Simulation summary

[PBEsol] (100)-oriented tetragonal Cu2GaBS4 surface (I-4), 7.6 Å film: mean distance to the nearest neighbour = 2.014 Å, distance between the film's outermost nuclei = 7.703 Å, shortest distance between two atoms = 1.800 Å
[PBE] monoclinic hafnium titanate (HfTiO4) (C2/m), (001) facet, 6.5 Å film: mean distance to the nearest neighbour = 1.882 Å, distance between the film's outermost nuclei = 6.544 Å, shortest distance between two atoms = 1.616 Å
[PBE] (11-20)-oriented hexagonal Sc4InGa surface (P-6m2), 9.9 Å film: mean distance to the nearest neighbour = 2.921 Å, distance between the film's outermost nuclei = 7.844 Å, shortest distance between two atoms = 2.812 Å
[PBEsol] (110)-oriented alpha-cesium chloride surface, 11.5 Å film: mean distance to the nearest neighbour = 3.475 Å, distance between the film's outermost nuclei = 8.556 Å, shortest distance between two atoms = 3.471 Å
[PBE+D3(BJ)] orthorhombic NbWSe4 (Pmmn), 2D slab, 1 layer: mean distance to the nearest neighbour = 2.552 Å, height between the outermost atoms = 3.438 Å, lattice constant a = 3.367 Å, lattice constant b = 5.826 Å
[PBE] (100)-oriented monoclinic W2MoSi6 surface (C2/m), 11.8 Å film: mean distance to the nearest neighbour = 2.512 Å, distance between the film's outermost nuclei = 11.39 Å, shortest distance between two atoms = 2.359 Å
[PBE] (111)-oriented Cu3Au-type MnNi3 surface, 4.1 Å film: mean distance to the nearest neighbour = 2.456 Å, distance between the film's outermost nuclei = 2.266 Å, shortest distance between two atoms = 2.433 Å
[PBE] Ni2GeSi, slab cut parallel to the (001) plane, about 12 Å thick (on the ordered crystal's own axes), with Sn for the outermost Ge: mean distance to the nearest neighbour = 2.334 Å, height between the outermost atoms = 11.19 Å, distance from a replaced site to the nearest atom of the rest of the film = 2.605 Å
[PBEsol] (100)-oriented tetragonal Ga4AlN5 surface (I-4), 10.6 Å film: mean distance to the nearest neighbour = 1.885 Å, distance between the film's outermost nuclei = 10.06 Å, shortest distance between two atoms = 1.803 Å
[PBE] (100)-oriented monoclinic FeNiGeSi surface (P2_1), 4.5 Å film (remark: doubtful): mean distance to the nearest neighbour = 2.358 Å, distance between the film's outermost nuclei = 3.053 Å, shortest distance between two atoms = 2.294 Å
[PBEsol] (100)-oriented Cu2Sb-type manganese aluminum germanide surface, 3.9 Å film: mean distance to the nearest neighbour = 2.498 Å, distance between the film's outermost nuclei = 2.623 Å, shortest distance between two atoms = 2.492 Å
[PBE] cadmoselite (cadmium selenide), (10-10) facet, 11.4 Å film: mean distance to the nearest neighbour = 2.623 Å, distance between the film's outermost nuclei = 9.331 Å, shortest distance between two atoms = 2.552 Å